First-principles data

compound & symmetry & system & method & remark & result \\
\hline
HfO2 & Pca21 & Ti on Hf's site next to interstitial H, charge +2, C1 symmetry, local vibrational mode: the highest of 3, mainly a stretch of O-H & r2SCAN & - & isotope shift of the harmonic wavenumber (D in place of the defect's H) -966.7 cm-1; harmonic H/D wavenumber ratio (D in place of the defect's H) 1.375; isotope shift of the harmonic wavenumber (¹⁸O in place of ¹⁶O at an O 0.97 Å from the defect's H) -11.2 cm-1 \\
amorphous In-Ga-Zn oxide (In:Ga:Zn = 3:2:1) & - & In atom (bonded to 5 O; 3.73 Å from the defect) at an O vacancy holding one H (charge +1; as H on metal; the missing O was bonded to 1 In and 2 Ga; nearest metals Ga at 1.7 Å, Ga at 2.1 Å, In at 2.5 Å, Ga at 3.0 Å and Zn at 3.6 Å) & HSE06 on r2SCAN geometries & such values missed their lab check, which had only other elements; a learned potential made the glass; the sign means little, as η is near 1 & quadrupole coupling C_Q of ¹¹⁵In -162 MHz \\
clean (110) surface of GaAs & - & reaction Si2H6(g) → SiH3* + SiH3* (dissociative adsorption; SiH3 goes to the Ga atom and SiH3 to the As atom) at two bonded surface atoms (bare Ga and bare As), in-plane supercell area 1.35 nm² & RPBE//r2SCAN+rVV10 & r2SCAN+rVV10 missed its lab check on barriers & activation barrier (from the adsorbed state) 1.38 eV; transition-state energy (relative to the separated reactants) 1.57 eV; reverse barrier 1.63 eV; overall barrier (largest rise from any state to a later one) 1.57 eV \\
amorphous In-Ga-Zn oxide (In:Ga:Zn = 5:1:6) & - & 12 O atoms (those within 4 Å of the defect) at an O vacancy (charge 0; the missing O was bonded to 1 In and 3 Zn; nearest metals In at 1.8 Å, Zn at 1.9 Å, Zn at 2.1 Å, Zn at 2.7 Å and Zn at 3.7 Å) & r2SCAN & not checked against measurements; a learned potential made the glass & mean initial-state O 1s binding-energy shift (relative to the same atoms without the defect) 0.05 eV \\
α-cristobalite SiO$_2$(101) slab with a surface F density of 4.9 atoms/nm² & - & C atom (bonded to 3 H and Al; one of 2 alike) of intact adsorbed AlMe2(OiPr), at a coverage of 0.61/nm² & HSE06 ΔSCF on r2SCAN+rVV10 geometries & not checked against measurements & core-level C 1s binding-energy shift (relative to C bonded to 3 H and Al in gaseous AlMe2(OiPr)) 0.01 eV \\
gaseous SnCl3(O2CH) & - & name: trichloro(formato)tin & binary-encounter-Bethe (BEB) theory on G0W0 levels//ωB97X-D3(BJ) & not checked against measurements & electron energy at the peak of the ionization cross section 76 eV \\
bare wurtzite ZnO(10-10) & - & recoil ejection of O from the surface, kick along the outward normal to the O atom, which has 4 O-Zn bonds to the surface and lies 0.99 Å below the highest atom, 1.34 nm² cell at 0 K, one trajectory after a recoil of 8.016 eV & r2SCAN molecular dynamics & - & gain in potential energy (at 5.56 fs) 0.65 eV; gain in potential energy (at 11.4 fs) 1.41 eV; gain in potential energy (at 16.59 fs) 2.46 eV; gain in potential energy (at 23.8 fs) 4.40 eV; gain in potential energy (at 33.14 fs) 5.58 eV; gain in potential energy (at 42.72 fs) 6.06 eV \\
amorphous mixed oxide of indium, gallium and zinc in the atomic proportions 1:4:1 & - & Zn atom (bonded to 3 O; to 4 O without the defect; 3.62 Å from the defect) at interstitial H (charge -1; as H on metal; nearest metals Zn at 1.8 Å, In at 1.9 Å, Ga at 2.9 Å, Zn at 2.9 Å and In at 3.1 Å) & LAK on r2SCAN geometries & such values missed their lab check; a learned potential made the glass; usually not the lowest form at this charge & quadrupole coupling C_Q of ⁶⁷Zn -46.8 MHz \\
zinc-blende InAs & F$\bar{4}$3m & As-site Sn, q = +1, S = 2/2, without phonon–carrier scattering, n$_{def}$ = 1×10²⁰ cm⁻³ & HSE06 (partly with r2SCAN force constants) + T-matrix and Boltzmann transport & the same calculation in r2SCAN missed its lab check on dopants that give free carriers; the defect's scattering is probably a little low; leaves out scattering by the defect's spin or reorientation; rough, as its electronic state depends on the k-points & mean phonon-defect scattering rate from the force-constant change alone (0.5 THz) 0.23 ns⁻¹; mean phonon-defect scattering rate from the force-constant change alone (1 THz) 14 ns⁻¹; mean phonon-defect scattering rate from the force-constant change alone (1.5 THz) 80 ns⁻¹; mean phonon-defect scattering rate from the force-constant change alone (2 THz) 53 ns⁻¹ \\
acid–base equilibrium [Mn(C$_6$H$_5$N$_3$)(H$_2$O)$_5$]²⁺ ⇌ H⁺ + [Mn(C$_6$H$_4$N$_3$)(H$_2$O)$_5$]⁺ in aqueous medium & - & ligand, in any protonation state: benzotriazole & ωB97M-V/SMD//B3LYP-D4 with 12 explicit outer waters & this method missed its lab check; the method's mean absolute error on like measurements is 1.6 log units & pKa at 25 °C 7.1; standard Gibbs energy of reaction at 25 °C 40.3 kJ/mol \\
dissociation of adsorbed CH$_3$CH$_2$OH into adsorbed CH$_3$CHOH and H on the Ru(0001) surface precovered with 1.9 MeCp ligands per nm² & - & slab cell with a surface area of 1.59 nm² & harmonic transition-state theory on optB88-vdW//rev-vdW-DF2 & the same calculation in rev-vdW-DF2 missed its lab check on clean surfaces' barriers; any barrier to entering the layer is left out & log10 of the reaction probability per collision from the gas (300 °C, if the layer doesn't block it) -4.3 \\
single Mo adatom at an A step (with a square microfacet) of Os(0001) & - & - & transition-state theory on r2SCAN+rVV10 & this method missed its lab check on barriers & rate per path of hopping on the terrace (25 °C) 11 s⁻¹; rate per path of hopping on the terrace (100 °C) 2200 s⁻¹; rate per path of hopping on the terrace (250 °C) 940000 s⁻¹; rate per path of hopping on the terrace (400 °C) 2.7e+07 s⁻¹ \\